ordered CdSe0.5Te0.5 (space group #59) was studied in GGA-PBEsol, where its heat of formation equals -0.35 eV per atom.
PbHgZn2Te4 (lead mercury zinc telluride) (space group #156) was studied in BEEF-vdW, where its heat of formation equals -0.26 eV per atom.
Mo3Ru3AgAl (space group Pmm2) was studied in PET-MAD-S 1.6 (machine-learned potential), where its heat of formation equals 0.16 eV per atom.
YTaN2O (space group #26) was studied in r²SCAN, where its heat of formation equals -2.25 eV per atom.
SrCF (space group C2/m) was studied in RPA@r2SCAN, where its heat of formation equals -2.20 eV per atom.
Within LAK, ordered Hg0.2Mg0.8O (space group #139) (remark: doubtful: it includes the strain energy of another functional's geometry) is found to have a heat of formation of -2.27 eV per atom.
Within MS0, PbHgSSe (space group #10) is found to have a heat of formation of -0.21 eV per atom.
Au4Sn2BiSb (gold tin bismuth antimonide) (space group #119) was studied in SevenNet-0 (machine-learned potential), where its heat of formation equals -0.05 eV per atom.
SrGeS3 (space group #221) was studied in r²SCAN, where its heat of formation equals -0.90 eV per atom.
Within PET-OMat-S (machine-learned potential), the Hf-Cu-Sn compound HfCuSn (space group #189) is found to have a heat of formation of -0.21 eV per atom.
the Pd-Al compound Pd3Al (space group #225) was studied in rSCAN (remark: doubtful: it includes the strain energy of another functional's geometry), where its heat of formation equals -0.59 eV per atom.
Ti5NbNi6 (space group Immm) was studied in BEEF-vdW, where its heat of formation equals -0.35 eV per atom.
stannite-type Ag2ZnSnS4 was studied in HSE (remark: doubtful: it includes the strain energy of another functional's geometry), where its heat of formation equals -0.47 eV per atom.
V3CAs (space group Cmcm) was studied in PET-OMAD-S (machine-learned potential), where its heat of formation equals -0.59 eV per atom.
Within AM05, CuNb2Sb3 (copper niobium antimonide) (space group #115) (remark: doubtful: it includes the strain energy of another functional's geometry) is found to have a heat of formation of -0.22 eV per atom.
Within r²SCAN, Ac2S2Te (space group #164) is found to have a heat of formation of -2.39 eV per atom.